{"compound": "SeTeZr", "space_group": "P63mc, #186", "system": "2D form, 2 layers", "method": "mBEEF", "valence band maximum below the vacuum level [eV]": 5.21}
{"compound": "CsHg2GaSe4", "system": "(001) film, about 9 Å thick (on the ordered crystal's own axes), with Cd for the outermost Hg", "method": "vdW-DF3-opt2", "valence band maximum below the vacuum level [eV]": 5.69}
{"compound": "LiNaTe(0 1 0) slab", "space_group": "Pnma, #62", "system": "11.4 Å film", "method": "LDA", "valence band maximum below the vacuum level [eV]": 4.79}
{"compound": "Ca2O4Sn(1 0 0) slab", "space_group": "Pbam, #55", "system": "11.5 Å film", "method": "SG4", "valence band maximum below the vacuum level [eV]": 5.39}
{"compound": "Cl6RbV(0 1 0) slab", "space_group": "C2/m, #12", "system": "13.8 Å film", "method": "HSE06", "valence band maximum below the vacuum level [eV]": 8.09}
{"compound": "CdO", "space_group": "P63/m", "system": "(10-10) surface, 19.7 Å film", "method": "r2SCAN", "valence band maximum below the vacuum level [eV]": 5.16}
{"compound": "GeS2Se2Sn", "space_group": "Cm, #8", "system": "2D form, 2 layers", "method": "rev-vdW-DF2", "remark": "doubtful", "valence band maximum below the vacuum level [eV]": 5.86}
{"compound": "FrLuS2", "system": "(11-20)-oriented film, about 8 Å thick (on the ordered crystal's own axes), with Cs for the outermost Fr", "method": "HSE06", "valence band maximum below the vacuum level [eV]": 4.79}
{"compound": "Al2GaP2Sb(1 0 0) slab", "space_group": "I-4m2, #119", "system": "8.0 Å film", "method": "LDA", "valence band maximum below the vacuum level [eV]": 5.00}
{"compound": "ordered MoS0.5Se1.5", "space_group": "Pmc21, #26", "system": "2D form, 2 layers", "method": "HSE06+D3", "remark": "doubtful", "valence band maximum below the vacuum level [eV]": 5.97}
{"compound": "CoAlCl6", "system": "sheet", "method": "r2SCAN", "valence band maximum below the vacuum level [eV]": 7.54}
{"compound": "ordered K1.5Na1.5Bi(11-20) slab", "space_group": "P3m1, #156", "system": "11.3 Å film", "method": "r2SCAN", "valence band maximum below the vacuum level [eV]": 3.02}
{"compound": "ordered Mg0.5Cd0.5S(0 1 0) slab", "space_group": "Pmc21, #26", "system": "21.1 Å film", "method": "HSE06", "valence band maximum below the vacuum level [eV]": 7.00}
{"compound": "PdAsS", "space_group": "P213", "system": "(001) surface, 11.8 Å film", "method": "r²SCAN+SOC", "valence band maximum below the vacuum level [eV]": 5.16}
{"compound": "Ag2CdP2S6", "system": "2D form", "method": "HISS", "valence band maximum below the vacuum level [eV]": 7.15}
{"compound": "Mo4S5Se2Te", "system": "neutral Te-on-Se antisite (site 2 of 2) in a sheet, 36-atom cell", "method": "LDA", "remark": "doubtful", "valence band maximum below the vacuum level [eV]": 5.51}